[GGA-PBEsol] SnSi7Ge8 [Pm]: formation energy = 0.04 eV/atom
[vdW-DF-cx] Pb2SSe, sheet, +4% uniaxial strain along a shortest lattice vector (remark: doubtful): electron affinity = 3.47 eV
[PET-OMat-S (machine-learned potential)] fluorite-type tin(IV) oxide, fixed ZrO2 cell: bulk modulus = 207 GPa [experiment: unstrained SnO2 (rutile, P42/mnm): bulk modulus 211.73 GPa (298 K, isothermal, Hill average from single-crystal constants, ultrasonic pulse)]
[GGA-PBE] Cd4SSe2Te [Pm], +0.75% uniaxial strain along [010]: energy relative to the unstrained cell = 0.148 meV/atom, uniaxial stress, positive in tension = 0.301 GPa